r2SCAN+rVV10 predicts that SiMe3F adsorbed on Ru(0001), with a full layer of H in fcc hollows (coverage 0.99 per nm², intact) has a net charge of the adsorbed species by Bader partitioning of -0.03 e and a ΔWF on adsorption of -0.51 eV.